Simulation summary

crystal & system & method & remark & result \\
\hline
the reaction OSiO* → SiO* + O* on Al-terminated γ-TiAl(110) & - & RPBE//rev-vdW-DF2 & not checked against measurements & energy of reaction with all species adsorbed separately -0.36 eV \\
ZrO$_2$:Si (P21/c monoclinic, Si on 6.25% of cation sites) with the dopants filling neighbouring cation layers in turn, the layers normal to the b axis of the polar phase & stress-free, Zr30Si2O64 cell & r2SCAN meta-GGA & not checked against measurements; the monoclinic phase is strongly distorted & pseudocubic lattice parameter, shortest axis 5.131 Å; middle pseudocubic lattice parameter 5.150 Å; longest cell edge in the pseudocubic setting 5.373 Å \\